When a surface N atom (bonded to H and Si, and to In of the adsorbate; level with the adsorbate-free surface's top heavy atom) beside the adsorbed product of the step N-H* + InMe3 → N-InMe2* + CH4 on Si(100)-(2×1):H,NH2 with one of each on every dimer and all NH2 along the same edge of the row (surface concentration Γ = 0.85 nm⁻²) is calculated with r2SCAN on r2SCAN+rVV10 geometries (remark: the product may have lower forms), the Bader charge of N (ground state) is -1.76 e and the Bader charge of N (with the core hole, counting its charge) is -1.46 e.
We ran r²SCAN on the (Sc_Al + V_Al) complex in wurtzite AlN (defect charge of -3) and found that its Bader charge of N (one atom 3.5 Å from the defect's centre) is -2.31 e, its Bader charge of Al (one atom 3.5 Å from the defect's centre) is 2.39 e, its Bader charge of Al (one atom 3.7 Å from the defect's centre) is 2.41 e, its Bader charge of Al (mean over 2 atoms 4.0 Å from the defect's centre) is 2.40 e, its Bader charge of Al (mean over 2 atoms 4.2 Å from the defect's centre) is 2.39 e and its Bader charge of N (one atom 4.2 Å from the defect's centre) is -2.40 e.
When an N atom (in C5H12CuNO; bonded to 3 C and Cu) of the adsorbed product of the step O-H* + Cu(dmap)2 → O-Cu(dmap)* + Hdmap (dmap = 1-dimethylamino-2-propoxo) on α-cristobalite SiO2(101) surface with 4.9 single silanol groups per nm² (surface concentration Γ = 0.61 nm⁻²) is calculated with r2SCAN on r2SCAN+rVV10 geometries (remark: the product may have lower forms), the Bader charge of N (ground state) is -1.08 e, the Bader charge of N (with the core hole, counting its charge) is -1.14 e, the local spin moment of N (ground state) is 0.14 μB, the local spin moment of N (with the core hole) is 0.04 μB and the adsorbate's gain of Bader electrons with the core hole (which overstates the charge transfer) is 0.16.
When an N atom (bonded to C and W) of intact adsorbed W(NtBu)2(NMe2)2 on pristine (0001) facet of β-phase Si3N4 (surface concentration Γ = 0.67 nm⁻²) is calculated with r2SCAN on r2SCAN+rVV10 geometries (remark: the surface is metastable, as it has a lower form; partly dissociated, with a bond stretched by over 18%), the Bader charge of N (ground state) is -1.05 e.
We ran r²SCAN on the (Al_Si + F_O) complex in Si2N2O [No. 36] (charge 0, atom: N with 2 Si at 1.69 Å and 1 Al at 1.79 Å, 1.8 Å from the defect) and found that its Bader charge of N (ground state) is -2.31 e and its change in the Bader charge of N (from the perfect crystal) is 0.00 e.
We ran r²SCAN on the (Ca_La + N_O) complex in rhombohedral LaAlO3 [No. 167] (charge +2, atom: N with 2 O at 1.51 Å, 1 Al at 1.84 Å, 1 Ca at 2.29 Å and 3 La at 3.17 to 3.24 Å, part of the defect) and found that its Bader charge of N (ground state) is -0.43 e.
When an N atom (bonded to 2 C and Si, and to Ga of the surface) of intact adsorbed SiMe2(NMe2)2 on bare GaAs(110) (coverage 0.74 per nm²) is calculated with r2SCAN on r2SCAN+rVV10 geometries, the Bader charge of N (ground state) is -1.45 e, the Bader charge of N (with the core hole, counting its charge) is -1.31 e and the adsorbate's gain of Bader electrons with the core hole (which overstates the charge transfer) is 0.24.